r²SCAN gives a Zn-on-Au substitution in CsRb2Au3As2 (cesium rubidium gold arsenide) [R-3m, #166] (sublattice concentration 1/12) (remark: doubtful) a substitutional energy of 0.88 eV.